Simulation summary

- gallium phosphide, point defect Si_i: DD-RSH-CAM (remark: a lower state may be missing; a charge may not be stable; a further charge may be stable; this method missed its lab check) maximum stable charge state, q_max 2 e
- 4H-SiC [P63mc], Cu on Si's site, on the 2b site with 4 C neighbours at a mean 1.89 Å: HSE06 hybrid DFT (remark: this method missed its lab check) maximum stable charge state, q_max 1 e, lowest stable defect charge state -3 e
- diamond cubic Si [Fd-3m], Y on Si's site: DD-RSH-CAM (remark: this method missed its lab check) maximum stable charge state, q_max 1 e, lowest stable defect charge state -1 e
- ordered Sc0.125Al0.875N [Cm], point defect Ti_Al, ordered alloy, Wyckoff position 2a, coordinated by 4 N at an average distance of 1.91 Å: DD-RSH-CAM (remark: this method missed its lab check) maximum stable charge state, q_max 1 e, lowest stable defect charge state -1 e
- m-zirconium dioxide, point defect N_O, 4e Wyckoff site with mixed coordination by zirconium (3) and oxygen (1), ⟨d⟩ = 2.21 Å over all neighbours: r2SCAN with HSE06 band edges (remark: a further charge may be stable; the carriers may be the host's own; a charge may not be stable; this method missed its lab check) maximum stable charge state, q_max 5 e
- alpha-SnO [P4/nmm], Ti on Sn's site: DD-RSH-CAM (remark: a further charge may be stable; this method missed its lab check) maximum stable charge state, q_max 1 e, lowest stable defect charge state 0.00 e
- magnesium oxide, point defect F_O: r2SCAN with HSE06 band edges (remark: a further charge may be stable; this method missed its lab check) maximum stable charge state, q_max 1 e, lowest stable defect charge state 0.00 e
- B-Nb2O5 [C2/c], Ti on Nb's site: HSE06 hybrid DFT (remark: this method missed its lab check) maximum stable charge state, q_max 3 e, lowest stable defect charge state -1 e
- tetragonal BTO, point defect As_O, Wyckoff 1b site, 2-fold coordinated by Ti, mean neighbour distance 2.05 Å: HSE06 hybrid DFT (remark: the perfect host is probably unstable at 0 K; a further charge may be stable; not checked against measurements) maximum stable charge state, q_max 5 e, lowest stable defect charge state -1 e
- zinc-blende boron phosphide, point defect Ti_i: HSE06 hybrid DFT (remark: a lower state may be missing; this method missed its lab check) maximum stable charge state, q_max 2 e, lowest stable defect charge state -1 e
- α-quartz germania, point defect B_Ge: DD-RSH-CAM (remark: the carriers may be the host's own; a charge may not be stable; this method missed its lab check) maximum stable charge state, q_max 1 e
- cubic Sc2O3 [Ia-3], interstitial B: DD-RSH-CAM (remark: a lower state may be missing; this method missed its lab check) maximum stable charge state, q_max 3 e, lowest stable defect charge state -1 e
- alpha-Si3N4 [P31c], interstitial Pd: DD-RSH-CAM (remark: a lower state may be missing; a further charge may be stable; this method missed its lab check) maximum stable charge state, q_max 2 e
- anatase titanium dioxide, point defect Mg_i: HSE06 hybrid DFT (remark: a lower state may be missing; a further charge may be stable; this method missed its lab check) maximum stable charge state, q_max 2 e, lowest stable defect charge state 0.00 e
- aluminum arsenide, point defect B_As: r2SCAN with HSE06 band edges (remark: a further charge may be stable) maximum stable charge state, q_max 0.00 e, lowest stable defect charge state -2 e
- paratellurite (tellurium dioxide), point defect Sn_Te: DD-RSH-CAM (remark: a further charge may be stable) maximum stable charge state, q_max 0.00 e, lowest stable defect charge state -2 e
- 3R-MoS2 [R3m], Al on Mo's site: HSE06 hybrid DFT (remark: not checked against measurements) maximum stable charge state, q_max 0.00 e
- dysprosia [Ia-3], point defect Ta_i: DD-RSH-CAM (remark: a lower state may be missing; this method missed its lab check) maximum stable charge state, q_max 5 e, lowest stable defect charge state -1 e
- monoclinic arsenic tritelluride, point defect I_Te, 4i lattice site, nearest-neighbour shell of 3 As atoms, mean separation 2.82 Å: HSE06 hybrid DFT (remark: a lower state may be missing; this method missed its lab check) maximum stable charge state, q_max 1 e, lowest stable defect charge state -1 e
- ordered In0.75Al0.25As [P-43m], point defect P_In, ordered alloy: r2SCAN+rVV10 with HSE06 band edges maximum stable charge state, q_max 2 e, lowest stable defect charge state 0.00 e
- wurtzite beryllium oxide, point defect Cl_O: r2SCAN with HSE06 band edges (remark: this method missed its lab check) maximum stable charge state, q_max 1 e, lowest stable defect charge state -1 e
- gallium antimonide, point defect Cl_i: r2SCAN+rVV10 with HSE06 band edges (remark: a lower state may be missing) maximum stable charge state, q_max 1 e, lowest stable defect charge state -1 e
- cubic diamond (carbon), point defect Bi_C: HSE06 hybrid DFT (remark: this method missed its lab check) maximum stable charge state, q_max 1 e
- CaF2 [Fm-3m], Li on Ca's site: HSE06 hybrid DFT (remark: the carriers may be the host's own; a charge may not be stable; a further charge may be stable; not checked against measurements) maximum stable charge state, q_max 1 e